With r2SCAN + T-matrix, we obtain for Fe substituting for Si in 3C-CSi (space group F-43m, No. 216) (charge state -1, 5 unpaired electrons) (remark: not checked against measurements; the defect's scattering is probably a little low; a charged defect's resonance can depend on the cell's size; leaves out scattering by the defect's spin or reorientation) a frequency of the lowest phonon-scattering resonance, sharp or broad, determined from scattering phase shifts of 6.5 THz.

Calculations on a F interstitial defect in c-BN (net charge -1 e) with r2SCAN + T-matrix (remark: not checked against measurements; the defect's scattering is probably a little low; a charged defect's resonance can depend on the cell's size) yield a frequency of the lowest phonon-scattering resonance, sharp or broad, determined from scattering phase shifts of 7.9 THz.

With PBEsol (partly with r2SCAN force constants) + T-matrix, we obtain for a Co interstitial defect in cubic AsB (space group F-43m, No. 216) (charge state +1, 2 unpaired electrons) (remark: not checked against measurements; leaves out scattering by the defect's spin or reorientation; from a small supercell, whose images affect the defect strongly) a frequency of the lowest phonon-scattering resonance, sharp or broad, determined from scattering phase shifts of 4.0 THz.

Calculations on Re on Al's site in alpha-Al2O3 (space group R-3c) (charge +1, 3 unpaired electrons) with r2SCAN + T-matrix (remark: not checked against measurements; the defect's scattering is probably a little low; a charged defect's resonance can depend on the cell's size; leaves out scattering by the defect's spin or reorientation) yield a frequency of the lowest phonon-scattering resonance, sharp or broad, determined from scattering phase shifts of 4.3 THz.

With HSE06 (partly with r2SCAN force constants) + T-matrix, we obtain for S substituting for N in β-N4Si3 (site: N, Wyckoff 2c (3-fold axis), charge state: +1) (remark: not checked against measurements; the defect's scattering is probably a little low; a charged defect's resonance can depend on the cell's size; this method makes the pure crystal's conductivity far too high) a frequency of the lowest phonon-scattering resonance, sharp or broad, determined from scattering phase shifts of 5.2 THz.

Calculations on Ga on In's site in zinc-blende InP (space group F-43m) (neutral) with HSE06 (partly with r2SCAN force constants) + T-matrix (remark: not checked against measurements) yield a frequency of the lowest phonon-scattering resonance, sharp or broad, determined from scattering phase shifts of 3.0 THz.

Calculations on substitutional Mo in C (space group Fd-3m, No. 227) (charge state +1, 1 unpaired electron) with r2SCAN + T-matrix (remark: not checked against measurements; leaves out scattering by the defect's spin or reorientation; rough, as its electronic state depends on the k-points) yield a frequency of the lowest phonon-scattering resonance, sharp or broad, determined from scattering phase shifts of 3.9 THz.

With HSE06 (partly with r2SCAN force constants) + T-matrix, we obtain for Cu substituting for Hf in monoclinic HfO2 (space group P2_1/c, No. 14) (q = -2, S = 1/2, Cu displaced from the lattice site) (remark: not checked against measurements; the defect's scattering is probably a little low; a charged defect's resonance can depend on the cell's size; leaves out scattering by the defect's spin or reorientation; the host's anharmonic force constants fit less well than usual) a frequency of the lowest phonon-scattering resonance, sharp or broad, determined from scattering phase shifts of 3.0 THz.

Calculations on Li on Al's site in wurtzite AlN (space group P63mc) (neutral, 2 unpaired electrons) with PBEsol (partly with r2SCAN force constants) + T-matrix (remark: not checked against measurements; leaves out scattering by the defect's spin or reorientation; the change in the bonds probably reaches beyond the atoms calculated; rough, as its electronic state depends on the k-points; sensitive to a small gap between the defect's levels) yield a frequency of the lowest phonon-scattering resonance, sharp or broad, determined from scattering phase shifts of 5.8 THz.

Calculations on Gd substituting for Zn in GaInO4Zn (space group R3m, No. 160) (ordered cell, defect charge +1) with PBEsol (partly with r2SCAN force constants) + T-matrix (remark: not checked against measurements; the defect's scattering is probably a little low; a charged defect's resonance can depend on the cell's size; the real, disordered material conducts heat much less well) yield a frequency of the lowest phonon-scattering resonance, sharp or broad, determined from scattering phase shifts of 2.1 THz.

Calculations on Au substituting for Ga in wurtzite GaN (charge state +1, 3 unpaired electrons) with HSE06 (partly with r2SCAN force constants) + T-matrix (remark: not checked against measurements; the defect's scattering is probably a little low; a charged defect's resonance can depend on the cell's size; leaves out scattering by the defect's spin or reorientation; from a small supercell, whose images affect the defect strongly) yield a frequency of the lowest phonon-scattering resonance, sharp or broad, determined from scattering phase shifts of 2.3 THz.

With r2SCAN + T-matrix, we obtain for a C interstitial defect in bixbyite In2O3 (net charge +4 e) (remark: not checked against measurements; the defect's scattering is probably a little low; a charged defect's resonance can depend on the cell's size) a frequency of the lowest phonon-scattering resonance, sharp or broad, determined from scattering phase shifts of 2.1 THz.

Calculations on a P interstitial defect in monoclinic Ga2O3 (net charge +5 e) with PBEsol (partly with r2SCAN force constants) + T-matrix (remark: not checked against measurements; the defect's scattering is probably a little low; a charged defect's resonance can depend on the cell's size; rough, as a distortion around the defect is nearly unstable) yield a frequency of the lowest phonon-scattering resonance, sharp or broad, determined from scattering phase shifts of 0.86 THz.

Calculations on Ca substituting for Si in zinc blende Ge0.5Si0.5 (ordered approximant, charge state 0, Ca in its relaxed off-site position) with r2SCAN + T-matrix (remark: not checked against measurements; rough, as its electronic state depends on the k-points; the real, disordered material conducts heat much less well; rough, as an atom is too loosely held to be harmonic; sensitive to a small gap between the defect's levels) yield a frequency of the lowest phonon-scattering resonance, sharp or broad, determined from scattering phase shifts of 1.1 THz.

With PBEsol (partly with r2SCAN force constants) + T-matrix, we obtain for the As vacancy in zinc blende AsGa (net charge +3 e) (remark: not checked against measurements; the defect's scattering is probably a little low; a charged defect's resonance can depend on the cell's size; a lower structure may have been missed; this charge state may not be the stable one) a frequency of the lowest phonon-scattering resonance, sharp or broad, determined from scattering phase shifts of 3.2 THz.

Calculations on the O vacancy in rutile GeO2 (zero net charge) with r2SCAN + T-matrix (remark: not checked against measurements; a lower structure may have been missed; this charge state may not be the stable one) yield a frequency of the lowest phonon-scattering resonance, sharp or broad, determined from scattering phase shifts of 3.1 THz.

With PBEsol (partly with r2SCAN force constants) + T-matrix, we obtain for P substituting for As in cubic AlAs (zero net charge) (remark: not checked against measurements) a frequency of the lowest phonon-scattering resonance, sharp or broad, determined from scattering phase shifts of 4.0 THz.

Calculations on Al on Sn's site in rutile SnO2 (space group P42/mnm) (charge -1) with HSE06 (partly with r2SCAN force constants) + T-matrix (remark: not checked against measurements; the defect's scattering is probably a little low; a charged defect's resonance can depend on the cell's size) yield a frequency of the lowest phonon-scattering resonance, sharp or broad, determined from scattering phase shifts of 4.6 THz.

Calculations on Mg on Be's site in wurtzite BeO (space group P63mc) (charge -2) with r2SCAN + T-matrix (remark: not checked against measurements; the defect's scattering is probably a little low; a charged defect's resonance can depend on the cell's size) yield a frequency of the lowest phonon-scattering resonance, sharp or broad, determined from scattering phase shifts of 3.5 THz.

Calculations on As substituting for O in rock salt MgO (net charge -1 e) with HSE06 (partly with r2SCAN force constants) + T-matrix (remark: not checked against measurements; the defect's scattering is probably a little low; a charged defect's resonance can depend on the cell's size) yield a frequency of the lowest phonon-scattering resonance, sharp or broad, determined from scattering phase shifts of 4.6 THz.

Calculations on Hf substituting for Al in cubic AlSb (net charge +1 e) with r2SCAN + T-matrix (remark: not checked against measurements; the defect's scattering is probably a little low; a charged defect's resonance can depend on the cell's size) yield a frequency of the lowest phonon-scattering resonance, sharp or broad, determined from scattering phase shifts of 1.4 THz.

Calculations on Al substituting for Zn in sphalerite SeZn (net charge +1 e) with r2SCAN + T-matrix (remark: not checked against measurements; the defect's scattering is probably a little low; a charged defect's resonance can depend on the cell's size) yield a frequency of the lowest phonon-scattering resonance, sharp or broad, determined from scattering phase shifts of 3.0 THz.

Calculations on Au substituting for Zn in wurtzite OZn (space group P6_3mc, No. 186) (q = +1, Au displaced from the lattice site after relaxation) with PBEsol (partly with r2SCAN force constants) + T-matrix (remark: not checked against measurements; the defect's scattering is probably a little low; a charged defect's resonance can depend on the cell's size; sensitive to a small gap between the defect's levels) yield a frequency of the lowest phonon-scattering resonance, sharp or broad, determined from scattering phase shifts of 2.0 THz.

Calculations on a Ni interstitial defect in zinc blende BP (zero net charge) with HSE06 (partly with r2SCAN force constants) + T-matrix (remark: not checked against measurements) yield a frequency of the lowest phonon-scattering resonance, sharp or broad, determined from scattering phase shifts of 2.9 THz.

With HSE06 (partly with r2SCAN force constants) + T-matrix, we obtain for Cr substituting for Ga in zinc blende GaP (space group F-43m, No. 216) (charge state -1, 4 unpaired electrons) (remark: not checked against measurements; the defect's scattering is probably a little low; a charged defect's resonance can depend on the cell's size; leaves out scattering by the defect's spin or reorientation; rough, as its electronic state depends on the k-points) a frequency of the lowest phonon-scattering resonance, sharp or broad, determined from scattering phase shifts of 1.8 THz.